{"compound": "H_i near the Al₂O₃/Al₀.₂₅Ga₀.₇₅N(0001) interface", "system": "2.4 Å from interface 1 into the amorphous Al₂O₃ layer, Ga-polar Al₀.₂₅Ga₀.₇₅N(0001) in contact with a-Al₂O₃, +1 charge state bonded to 1 O, -1 charge state bonded to 3 Al", "method": "r²SCAN", "remark": "one site in one model; one charge is only metastable; its depth differs with its charge; the same calculation in HSE06 missed its lab check", "transition level above valence band of Al0.25Ga0.75N (+1/0) [eV]": 3.95}
{"compound": "vacant N site near the interface of Si₃N₄ on both polar faces of Al₀.₂₅Ga₀.₇₅N", "system": "Al₀.₂₅Ga₀.₇₅N side of interface 2, the N-face (0001̄) of Al₀.₂₅Ga₀.₇₅N facing Si₃N₄, 3.3 Å in, 1 Al and 3 Ga neighbours", "method": "HSE", "remark": "one site in one model; a metastable level; not converged with the cell's size; this method missed its lab check", "transition level above valence band of Al0.25Ga0.75N (+3/+2) [eV]": 1.08, "transition level below conduction band of Al0.25Ga0.75N (+3/+2) [eV]": 2.64, "transition level above valence band of amorphous Si3N4 (+3/+2) [eV]": 0.64, "transition level below conduction band of amorphous Si3N4 (+3/+2) [eV]": 3.80}
{"compound": "an N dangling bond (backed by two Ga and one Al) near the interface of SiO2 on the polar faces of Al0.25Ga0.75N", "system": "1.1 Å into the Al0.25Ga0.75N from interface 2, the N face, (000-1), of Al0.25Ga0.75N against SiO2", "method": "HSE", "remark": "one site in one model; this method failed its lab check on Si and SiC", "transition level above valence band of Al0.25Ga0.75N (0/-1) [eV]": 1.75}